Simulation summary

1. Q³ α-cristobalite SiO2(101) surface (4.9 SiOH nm⁻²), band of the antisymmetric deformation of CH3 bonded to N (12 modes per cell) at the reacting site after the step Ge-O-H* + Hf(NMe2)4 → Ge-O-Hf(NMe2)3* + HNMe2 (earlier: GeCl4 binds at O-H and loses Cl as HCl, then H2O replaces the grafted group's Cl with OH, releasing HCl (three times)), computational cell 1.6 nm² in area: r2SCAN+rVV10 (remark: such values missed their lab check in r2SCAN+rVV10; the product may have lower forms) lower end of the band's harmonic frequency range 1446 1/cm, highest harmonic frequency in the band 1510 1/cm, band position in the harmonic approximation with the electric vector perpendicular to the surface 1472 1/cm, band position (harmonic, electric vector parallel to the surface) 1479 1/cm
2. hydroxylated α-Al2O3(1-102), with 4.1 terminal OH and 4.1 bridging OH per nm², band of the rock of CH3 bonded to Si (mixed with the antisymmetric Si-C stretch of CH3 bonded to Si; the 2nd highest in wavenumber of 3 such; 2 modes per cell) at the reacting site after the step O-H* + SiMe3(NMe2) → O-SiMe3* + HNMe2, 1.2 nm² cell: r2SCAN+rVV10 (remark: such values missed their lab check in r2SCAN+rVV10; the product may have lower forms) lower end of the band's harmonic frequency range 740 1/cm, highest harmonic frequency in the band 757 1/cm
3. NH2/NH-terminated β-Si3N4(0001) (6.0 NH2 nm⁻², 6.0 NH nm⁻²), band of the bend of CH bonded to two C and Ru (the 4th highest in wavenumber of 4 such; 5 modes per cell) at the reacting site after the step N-H* + RuCp2 → N-Ru(C5H5)* + CpH, computational cell 1.5 nm² in area: r2SCAN+rVV10 (remark: such values missed their lab check in r2SCAN+rVV10; the product may have lower forms) lower end of the band's harmonic frequency range 802 1/cm, highest harmonic frequency in the band 882 1/cm, band position in the harmonic approximation with the electric vector perpendicular to the surface 845 1/cm, band position (harmonic, electric vector parallel to the surface) 860 1/cm
4. otherwise hydrogen-terminated Si(110) surface, band of the bend of GeH bonded to Ge and two Si (2 modes per cell) at the reacting site after the step SiH3CH3(g) → SiH2CH3* + H* (at two bonded surface atoms (bare Ge and bare Ge)), computational cell 1.3 nm² in area: r2SCAN+rVV10 (remark: the product may have lower forms) lower end of the band's harmonic frequency range 577 1/cm, highest harmonic frequency in the band 582 1/cm
5. p(2×2)-O on Ru(0001) at a quarter monolayer in hcp hollows, band of the umbrella of CH3 bonded to Pt (2 modes per cell) at the reacting site after the step Pt(MeCp)Me3 → Pt(MeCp)Me2* + Me*, computational cell 1.0 nm² in area: r2SCAN+rVV10 (remark: such values missed their lab check in r2SCAN+rVV10; the product may have lower forms) lower end of the band's harmonic frequency range 1215 1/cm, highest harmonic frequency in the band 1243 1/cm